Simulation summary

## polar orthorhombic (Pca21) Hf₀.₇₅Zr₀.₂₅O₂ with Mg on 3.12% of the cation sites and compensating vacancies on 1.56% of the O sites, stress-free, one Hf₂₃Zr₈MgO₆₃ SQS, homogeneous ferroelectric reversal along the tetragonal-mediated path
HSE06 on r²SCAN+rVV10 geometries results
remark: not checked against measurements
ferroelectric switching energy barrier: 54.0 meV per formula unit

## Hf₀.₅Zr₀.₅O₂ in the polar orthorhombic Pca2_1 structure with Al replacing 6.25% and Ti replacing 3.12% of the cations, charge-balanced by vacancies on 1.56% of the O sites, unstressed, a single quasi-random Zr₁₅Hf₁₄Al₂TiO₆₃ supercell, uniform P reversal in which polar and spacer layers trade places
r²SCAN+rVV10 results
remark: not checked against measurements
ferroelectric switching energy barrier: 37.8 meV per formula unit
reaction energy of polarization switching, E_final − E_initial, without dopant rearrangement: 21.2 meV per formula unit
½ΔP on switching, c-axis component: 41.4 μC/cm2

## wurtzite GaN co-doped with Be (8.33% of cation sites) and Ti (8.33% of cation sites), unstressed, one Ga₄₀Be₄Ti₄N₄₈ SQS, uniform polarity inversion across the flat-layer hexagonal state
LDA results
remark: not checked against measurements
ferroelectric switching energy barrier: 366.2 meV per formula unit
reaction energy of polarization switching, E_final − E_initial, without dopant rearrangement: -2.2 meV per formula unit
½ΔP on switching, c-axis component: 136.8 μC/cm2

## wurtzite AlN co-doped with Ca (16.7% of cation sites) and Hf (16.7% of cation sites), (0001) film, +1% biaxial strain, one Al₃₂Ca₈Hf₈N₄₈ SQS, lowest-barrier unconstrained switching path found, 48 f.u.
r2SCAN results
remark: not checked against measurements
ferroelectric switching energy barrier: 43.5 meV per formula unit

## wurtzite GaN co-doped with Be (8.33% of cation sites) and Hf (8.33% of cation sites), unstressed, one Ga₄₀Be₄Hf₄N₄₈ SQS, uniform polarity inversion across the flat-layer hexagonal state
r²SCAN+rVV10 results
remark: not checked against measurements
ferroelectric switching energy barrier: 366.6 meV per formula unit
reaction energy of polarization switching, E_final − E_initial, without dopant rearrangement: -5.4 meV per formula unit
½ΔP on switching, c-axis component: 130.2 μC/cm2

## wurtzite AlN co-doped with Ca (8.33% of cation sites) and Zr (8.33% of cation sites), (0001) thin film, in-plane biaxial strain -3%, one Al₄₀Ca₄Zr₄N₄₈ quasirandom supercell, homogeneous ferroelectric switching along the path through the planar h-BN-like configuration
r2SCAN results
remark: not checked against measurements
ferroelectric switching energy barrier: 576.1 meV per formula unit
reaction energy of polarization switching, E_final − E_initial, without dopant rearrangement: 18.8 meV per formula unit
½ΔP on switching, c-axis component: 138.0 μC/cm2

## non-centrosymmetric orthorhombic Pca21 ZrO₂ with S on 1.56% of the anion positions, unstressed, Zr₃₂O₆₃S simulation cell, polarization switching of 32 f.u. along the lowest unconstrained path identified
LDA results
remark: not checked against measurements; its saddle is one of uniform reversal
ferroelectric switching energy barrier: 34.8 meV per formula unit

## polar orthorhombic (Pca21) Hf₀.₂₅Zr₀.₇₅O₂ with Ti on 6.25% of the cation sites, stress-free, single Zr₂₃Hf₇Ti₂O₆₄ special quasirandom structure, lowest-barrier path found without constraints for polarization reversal in 32 formula units
r²SCAN+rVV10 results
remark: not checked against measurements; may be too low; the saddle is unconfirmed
ferroelectric switching energy barrier: 36.0 meV per formula unit

## wurtzite AlN with Si on 6.25% of the cation sites and compensating vacancies on 2.08% of the cation sites, (0001) film at 0% biaxial strain, one quasi-random Al44Si3N48 cell, lowest unconstrained path found for polarization reversal in 48 formula units
LDA results
remark: not checked against measurements
ferroelectric switching energy barrier: 73.1 meV per formula unit

## polar orthorhombic (Pca21) HfO2 with La on 6.25% of the cation sites and compensating vacancies on 1.56% of the O sites, (001) film at +2% biaxial strain, one quasi-random Hf30La2O63 cell, uniform polarization reversal through the tetragonal structure
r2SCAN results
remark: not checked against measurements; the tetragonal structure is no minimum here, so the path may pass by others
ferroelectric switching energy barrier: 49.6 meV per formula unit
reaction energy of polarization switching, E_final − E_initial, without dopant rearrangement: 39.8 meV per formula unit
½ΔP on switching, c-axis component: 37.1 μC/cm2

## polar orthorhombic (Pca21) HfO2 with Y on 6.25% of the cation sites and V on 6.25% of the cation sites, stress-free, one quasi-random Hf28Y2V2O64 cell, uniform polarization reversal with oxygen crossing the cation planes, through Pbcm
LDA results
remark: not checked against measurements
ferroelectric switching energy barrier: 127.3 meV per formula unit
reaction energy of polarization switching, E_final − E_initial, without dopant rearrangement: 4.6 meV per formula unit
½ΔP on switching, c-axis component: 71.5 μC/cm2

## Hf₀.₅Zr₀.₅O₂:(Y,H) in the polar Pca2₁ phase, 6.25% cation-site Y and 3.12% anion-site H, stress-free, single Hf₁₅Zr₁₅Y₂O₆₂H₂ special quasirandom structure, lowest-barrier path found without constraints for polarization reversal in 32 formula units
r²SCAN+rVV10 results
remark: not checked against measurements
ferroelectric switching energy barrier: 46.2 meV per formula unit